DFT results

F-43m ZnSe containing 6.9×10²⁰ cm⁻³ of Sb_Se defects (3.12% of Se sites) (regular array of uncharged dopant atoms, r2SCAN-optimized cell of the undoped host, site point group -43m, spin-orbit effects omitted) was studied in LAK on r2SCAN geometries (remark: not checked against measurements; another form is close in energy, and other methods may prefer it; its carriers are neither clearly free nor bound; the valence band edge is ill-defined), where its computed minority-channel Sb p gap-level centroid, E − E_VBM equals 0.39 eV, its computed bottom of the Sb p in-gap level in the minority-spin channel, referenced to the valence band maximum equals 0.21 eV, its computed upper edge of the minority-spin Sb p in-gap level relative to the VBM equals 0.52 eV, its fractional occupation of the minority-spin Sb p level within the gap equals 68 % and its Sb site projection of the spin-minority Sb p-derived gap state equals 39 %.